Calculated properties

Compound  Space group  Case  Theory  Remark  Result
vapor-phase conversion of RhCl(PF3)2 into RhH(OH)Cl(PF3)2 via H2O oxidative addition  -  -  transition-state theory with Eckart tunneling on ωB97M-V//ωB97X-D3(BJ)  this method missed its lab check on rates; may be far slower at low pressure  log10 of the reaction probability per collision (100 °C, high-pressure limit) -14.8; log10 of the reaction probability per collision (200 °C, high-pressure limit) -12.7; log10 of the reaction probability per collision (300 °C, high-pressure limit) -11.2; log10 of the reaction probability per collision (400 °C, high-pressure limit) -10.2
short-circuited TiN(111)/Hf0.5Zr0.5O2(001)/TiN(111) capacitor with a polar Pca2_1 film and Ti-terminated electrodes  -  8 cation planes thick, ordered alloy, rock-salt TiN strained to fit the film, abrupt single-domain model, polarization counted from cubic fluorite, with 1/2 F added for each outermost cation at its top interface  PBEsol with a finer k-mesh on r2SCAN+rVV10 geometries  not checked against measurements  energy difference between the polarities (polarized up minus down) -0.12 J/m²
cluster of 4 copper atoms on a silanized, (101)-oriented α-cristobalite SiO2 substrate with 2.4 trimethylsilyloxy and 2.4 OH groups per square nanometre  -  non-reacted adsorption configuration  rev-vdW-DF2  the same calculation in r2SCAN+rVV10 missed its lab check; may include a change of the surface itself; an atom lies within the surface; the flat form isn't level  energy of the heaped or upright form less the flat-lying form -0.33 eV
Ru(0001) surface with a 1/4 ML p(2×2) oxygen adlayer in hcp hollow sites  -  Cl atom (bonded to Si) of intact adsorbed SiH2Cl2, adsorbed at a surface density of 0.99 × 10¹⁴ per cm²  RPBE ΔSCF on r2SCAN+rVV10 geometries  not checked against measurements; at best metastable, as a reacted form is lower; the hole is probably overscreened in this small cell; a charge-transfer final state, so the main line may lie higher  core-level Cl 2p3/2 binding-energy shift (relative to Cl bonded to Si in gaseous SiH2Cl2, after adding the adsorbate-free surface's work function) -1.23 eV
C14 Laves phase CaLi2  -  relaxed using the r2SCAN functional  LAK  -  ballistic conductance per area (across the (0001) plane) 0.475 ×10¹⁵ S/m²; ballistic conductance per area (across the (10-10) plane) 0.579 ×10¹⁵ S/m²; ballistic conductance per area (across the (11-20) plane) 0.591 ×10¹⁵ S/m²; ballistic conductance per area (across the (10-11) plane) 0.570 ×10¹⁵ S/m²
Cl substituting for Co at the coincidence interface of B20 CoSi(001) with Ta-terminated WC-type TaN(0001)  -  A = 1.54 nm² per solute, coincidence lattice of 8:21 surface meshes, azimuthal rotation 0°, TaN strained by -0.5% and -1.5%  r²SCAN  this method missed its lab check; an idealized interface, with no sites tried inside the TaN; the host has moments that may be an artifact; the interface was relaxed in a higher electronic state; the conductor would break within itself first  Rice-Wang change in the work of separation per solute atom (negative if embrittling) (solute on the TaN fracture surface) -6.07 eV; change in the work of separation per area (solute on the TaN fracture surface) -0.63 J/m²
disilicon dinitride oxide  No. 36  O_N–O_N, charge -2, atom: O with 2 Si at 1.63 to 1.74 Å, part of the defect  r²SCAN  the vacancy's electrons may be shared out unevenly  Bader charge of O (ground state) -1.60 e; change in the Bader charge of O (from the perfect crystal) 0.04 e
BH3 adsorbate on a bare silicon (100) substrate, p(2×2) buckled-dimer surface  -  0.85 intact molecules per nm²  RPBE-D3//r2SCAN+rVV10  the same calculation in r2SCAN+rVV10 missed its lab check; partly dissociated, with a bond stretched by over 18%; counts from the monomer, though the vapour can be largely dimers  adsorption energy (negative if bound) -1.83 eV
gaseous CH2Br  -  name: bromomethyl radical  ωB97X-D3(BJ)  -  harmonic wavenumber (mode 1 of 6 in ascending order) 196 cm-1; harmonic wavenumber (mode 2 of 6 in ascending order) 737 cm-1; harmonic wavenumber (mode 3 of 6 in ascending order) 940 cm-1; harmonic wavenumber (mode 4 of 6 in ascending order) 1403 cm-1; harmonic wavenumber (mode 5 of 6 in ascending order) 3202 cm-1; harmonic wavenumber (mode 6 of 6 in ascending order) 3353 cm-1
RuAl  Pm-3m  (5 5 -1) surface, unreconstructed, vicinal to (110), lowest-energy edge termination in PBEsol at midway chemical potentials, whose least coordinated atom is Al with 7 neighbours, with 0.5 more Al atoms per period than the crystal and its terraces would have  RPBE on rescaled PBEsol geometries  not checked against measurements  work function 4.54 eV
Co_Ni at the Σ3 (111)[1-10] STGB in CsCl-type NiAl  -  one Ni atom replaced by solute per 0.57 nm² of GB, 2.6 Å from the boundary plane  r²SCAN  not checked against measurements  segregation energy from a substitutional site in bulk NiAl (negative if bound) -0.06 eV
gaseous Rh(allyl)(C2H4)2  -  -  ωB97M-V//PBE0-D3(BJ)  -  ground-state spin multiplicity 1
silicon-doped R3m InGaZnO4 with a dopant concentration of 1.4×10²¹ cm⁻³ (11.1% of the gallium sites)  -  crystal with separate Ga and Zn layers, neutral dopants in a periodic supercell, undoped r2SCAN lattice parameters, without SOC  TASK on r2SCAN geometries  not checked against measurements  Fermi level above the conduction band edge (undoped host with as many electrons in jellium) 1.262 eV
interstitial H at the Σ3 (111)[1-10] symmetric tilt grain boundary in fluorite NiSi2  -  one solute per 0.88 nm² of boundary area  r²SCAN  not checked against measurements  segregation energy from an interstitial site in bulk NiSi2 (negative if bound) (most stable site) -1.59 eV
diplatinum silicide  No. 139  -  RPBE  not checked against measurements  Schottky defect formation energy per formula unit (defects far apart) 3.14 eV; antisite pair formation energy (defects far apart) 5.22 eV; Pt Frenkel pair formation energy (defects far apart) 3.61 eV; Si Frenkel pair formation energy (defects far apart) 3.81 eV
Si4O5N2 on Si(001)  -  N vacancy (charge +1; 3.0 Å into the amorphous Si4O5N2 from the interface; nearest its centre are O at 0.1 Å, Si at 1.8 Å and Si at 1.8 Å) in a stack  PBEsol on HSE06 geometries  atoms' shifts narrowly missed their lab check; one small model of the interface; atoms move off their sites  initial-state O 1s binding-energy shift caused by the defect (one atom 0.1 Å from the defect's centre) 2.94 eV; initial-state Si 2p binding-energy shift caused by the defect (one atom 1.8 Å from the defect's centre, the 3rd highest in value of 3 sorts there) 1.07 eV; initial-state Si 2p binding-energy shift caused by the defect (one atom 1.8 Å from the defect's centre, the 2nd highest in value of 3 sorts there) 1.39 eV; initial-state Si 2p binding-energy shift caused by the defect (one atom 1.8 Å from the defect's centre, the highest in value of 3 sorts there) 1.49 eV; initial-state O 1s binding-energy shift caused by the defect (mean over 2 atoms 2.6 Å from the defect's centre) 1.00 eV; initial-state N 1s binding-energy shift caused by the defect (one atom 2.6 Å from the defect's centre) 0.95 eV
ZrO2:Ni (Pca2₁, 3.12% cation-site substitution, 1.56% of O sites vacant for charge balance)  -  all stresses relaxed to zero, one SQS model Zr31NiO63, homogeneous (not domain-wall) switching with polar and spacer layers swapped  r²SCAN  the same calculation in r2SCAN+rVV10 missed its lab check; real films switch at far lower fields  intrinsic coercive field from the path's steepest slope (forward) 9.7 MV/cm; intrinsic coercive field from the path's steepest slope (backward) 7.0 MV/cm
atomic Cl adsorbed on bare Ge(111), with adatoms and rest atoms (2×2)  -  adsorbate surface density 0.60 × 10¹⁸ m⁻²  r2SCAN+rVV10  the gap nearly closes, so it's sensitive to the cell and method  deformation energy of the surface 0.69 eV; interaction energy of the deformed adsorbate and surface -4.08 eV; nonlocal dispersion term of the adsorption energy -0.10 eV; zero-point energy change on adsorption 0.03 eV; highest harmonic wavenumber of the adsorbate 368 cm-1
amorphous InGaZnO4 surface with 6.9 OH groups per nm²  -  band of the bend of OH bonded to Ga and In (the 2nd highest in wavenumber of 3 such; one mode per cell), slab model with a cell area of 1.2 nm²  r2SCAN+rVV10  such values missed their lab check in r2SCAN+rVV10; one small patch, and a learned potential made the glass  harmonic wavenumber 948 cm-1; harmonic wavenumber with D in place of H 714 cm-1
Sc9Ni5Ge8  Immm  r2SCAN structure, axes a < b < c  r2SCAN + SOC  -  product ρλ of resistivity and mean free path (constant mean free path, along a) 14.2 ×10⁻¹⁶ Ω m²; product ρλ of resistivity and mean free path (constant mean free path, along b) 36.7 ×10⁻¹⁶ Ω m²; product ρλ of resistivity and mean free path (constant mean free path, along c) 60.1 ×10⁻¹⁶ Ω m²; product ρλ of resistivity and mean free path (constant mean free path, from the conductivity's mean over directions) 26.2 ×10⁻¹⁶ Ω m²
Si3H8* → SiH3SiH2SiH2* + H* on Si-terminated C54-TiSi2(111) with 10.3 Cl/nm² preadsorbed  -  periodic surface cell of 1.36 square nanometres  rev-vdW-DF2  this method missed its lab check on clean surfaces' barriers; the surface itself rearranges; the layer rearranges into a lower form than its reference; an adsorbed state may be short-lived; the layer has a lower arrangement that the search missed; counts from the reactant's rearranged layer; the top may be too high, as its layer is in a higher form than the reactant's; may include a further rebuilding of the surface  reverse activation barrier from the separately adsorbed products 1.75 eV
aqueous oxidation of the Si-Si bond of Si(SiH3)F2-SiH3 (a cluster model of silicon) by peracetic acid with HF  -  stepwise oxidation by 1 molar preassociated etchant with 3 added explicit waters  ωB97M-V/SMD//B3LYP-D4  this method missed its lab check  gas-phase electronic part of the Gibbs energy barrier at 25 °C 14.4 kJ/mol; continuum solvation part of the Gibbs energy barrier at 25 °C -12.6 kJ/mol; zero-point part of the Gibbs energy barrier at 25 °C 1.3 kJ/mol; thermal enthalpy part of the Gibbs energy barrier at 25 °C 0.3 kJ/mol; entropic (-TΔS) part of the Gibbs energy barrier at 25 °C 54.6 kJ/mol
amorphous Ga-Zn oxide (Ga:Zn = 1:1)  -  O atom (bonded to 1 Ga and 2 Zn; 3.50 Å from the defect) at an O vacancy (charge +2; the missing O was bonded to 1 Ga and 3 Zn; nearest metals Ga at 2.1 Å, Zn at 2.2 Å, Zn at 2.2 Å, Zn at 2.2 Å and Ga at 3.0 Å)  HSE06 on r2SCAN geometries  such values missed their lab check; a learned potential made the glass; includes a lasting rearrangement of the glass; the sign means little, as η is near 1  quadrupole coupling C_Q of ¹⁷O 5.66 MHz
β-Si3N4(0001) with 6.0 NH2 and 6.0 NH per nm²  -  C atom (in C3H7Cl2Si; bonded to 2 H and 2 C) of the adsorbed product of the step N-H* + Si(nPr)Cl3 → N-Si(nPr)Cl2* + HCl, coverage 0.67 per nm²  r2SCAN ΔSCF on r2SCAN+rVV10 geometries  its lab check passed, but had no case like this; the product may have lower forms  core-level C 1s binding energy (from the vacuum level of the adsorbate-free surface, calibrated to one measured line) 289.09 eV